{"compound": "sphalerite zinc selenide", "system": "V_Se-V_Se pair, charge +2", "method": "r²SCAN", "Bader charge of Se (one atom 4.0 Å from the defect's centre) [e]": -0.79, "Bader charge of Zn (mean over 2 atoms 4.1 Å from the defect's centre, the lower in value of 2 sorts there) [e]": 0.76, "Bader charge of Zn (one atom 4.1 Å from the defect's centre, the higher in value of 2 sorts there) [e]": 0.80, "Bader charge of Zn (one atom 4.2 Å from the defect's centre) [e]": 0.77, "Bader charge of Zn (mean over 2 atoms 4.4 Å from the defect's centre) [e]": 0.80, "Bader charge of Zn (one atom 4.6 Å from the defect's centre) [e]": 0.81}